First-principles data

crystal  space group  case  theory  theoretical energy band gap [eV]
SnHgCd₂Te₄  P1, triclinic  -  SCAN+rVV10  0.48
C₇H₈P₄Te  P2₁, monoclinic  -  HSE06+D3(BJ)  0.79
NiAl₂  Pnma, orthorhombic  -  vdW-DF-C09  0.00
Mg2Pb5S5Se2  Cm  on the lattice of Mg2Cd5S5Se2  AM05  0.76